First-principles data

## amorphous InGaZnO4, O atom (bonded to 2 In and 2 Ga; to 1 In and 2 Ga without the defect; 3.23 Å from the defect) at an O vacancy (charge 0; the missing O was bonded to 1 In, 1 Ga and 2 Zn; nearest metals In at 1.7 Å, Ga at 1.7 Å, Zn at 2.4 Å, Zn at 2.8 Å and In at 3.6 Å)
r²SCAN results
remark: such values missed their lab check; a learned potential made the glass
electric quadrupole coupling constant C_Q of the O-17 nucleus: 3.91 MHz
electric field gradient asymmetry parameter: 0.49